Computed values

According to r2SCAN + transition-state theory with r2SCAN vibrations, the Hf adatom on the Al termination of DO22 Al₃Hf(112) (as-cleaved surface cell kept, top atoms shifted to the lowest minimum found) (remark: this method missed its lab check on pure metals' adatoms; its lowest form is Hf on Al's site plus Al adatom; a lower path may exist; no saddle was resolved above the path's highest minimum; the saddle point is unconfirmed; uses lower magnetic states in which it wasn't relaxed) has a log₁₀(D⊥ / cm² s⁻¹) of the defect at 300 °C, perpendicular to [111̄] of -16.3, a log10 of the surface mass-transport diffusivity δD (cm³/s) at 100 °C across [111̄], stoichiometric crystal of -52.9, a log10 of the surface mass-transport diffusivity δD (cm³/s) at 300 °C across [111̄], stoichiometric crystal of -37.8 and a log10 of the surface mass-transport diffusivity δD (cm³/s) at 400 °C across [111̄], stoichiometric crystal of -33.6.
At the PBEsol + transition-state theory with r2SCAN vibrations level, the Al adatom on the Al/Hf-terminated (001) surface of CrB-type HfAl (surface reconstruction not considered) (remark: the same calculation in r2SCAN missed its lab check on pure metals' adatoms; this ideal face wouldn't be stable in equilibrium) shows a log₁₀(D⊥ / cm² s⁻¹) of the defect at 300 °C, perpendicular to [100] of -14.9.